Within r2SCAN meta-GGA, GaRh$_{5}$Ta$_{2}$ in Pbam is found to have a mean Ta Bader volume of 12.4 Å³, a mean Rh Bader volume of 16.0 Å³ and a mean Ga Bader volume of 11.4 Å³.
Within r2SCAN meta-GGA, CoPaP in P$\bar{3}$m1 is found to have an interband ε$_{2}$ at 0.5 eV of 35, an interband ε$_{2}$ at 0.75 eV of 24, an interband ε$_{2}$ at 1 eV of 26, an interband ε$_{2}$ at 1.25 eV of 21, an interband ε$_{2}$ at 1.5 eV of 26 and an interband ε$_{2}$ at 2 eV of 24.